1. reaction Cu(hfac)2(g) + HCOOH(g) → Cu(s) + 2 Hhfac(g) + CO2(g), Hhfac: hexafluoroacetylacetone (enol), hfac: hexafluoroacetylacetonate: r2SCAN+rVV10//rev-vdW-DF2 (remark: this method missed its lab check, putting depositions too far uphill) electronic reaction energy -0.72 eV, reaction free energy with each gas at 1 bar (200 °C) -1.57 eV, reaction free energy with each gas at 1 bar (300 °C) -1.73 eV, reaction free energy with each gas at 1 bar (400 °C) -1.89 eV
2. the aqueous cleavage of the Hf-O bond of Hf(OH)3-OTi(OH)3 (a cluster model of doped or mixed HfO2) by acid hydrolysis with H3O⁺, 3 further explicit waters, etchant at 1 mol/L, hydrolysis: LC-ωPBE-D3(BJ)/SMD//B3LYP-D4 (remark: this method missed its lab check; the change with temperature is unreliable; the metal has fewer neighbors than in many solids, so may react far more easily than its film; the metal may hold too few waters; ωB97M-V's barriers on metals are below measured ones; forms with a further bridge, which can be much lower, were left out) log10 of the Eyring rate per bond in s⁻¹ (80 °C, 1 mol/L of etchant) 2.4, log10 of the Eyring rate per bond in s⁻¹ (160 °C, 1 mol/L of etchant) 4.2
3. V_O + 2H defect close to the orthorhombic Hf0.5Zr0.5O2(100)/amorphous SiO2 interface, 3.0 Å from interface 1, on the orthorhombic Hf0.5Zr0.5O2 side: TASK (remark: one site in one model; the same calculation in HSE06 missed its lab check) transition level above valence band of orthorhombic Hf0.5Zr0.5O2 (+2/0) 2.99 eV, transition level above valence band of orthorhombic Hf0.5Zr0.5O2 (0/-1) 4.80 eV, transition level above valence band of orthorhombic Hf0.5Zr0.5O2 (-1/-2) 4.81 eV
4. amorphous InGaZnO_x (In/Ga/Zn molar ratio 1/4/1), Ga atom (bonded to 4 O at 1.83 to 1.91 Å) (the highest in coupling of 3 such), pristine structure from quench run 8: r²SCAN (remark: such values missed their lab check; a learned potential made the glass) quadrupole coupling C_Q of ⁷¹Ga 12.0 MHz, field-gradient asymmetry η 0.89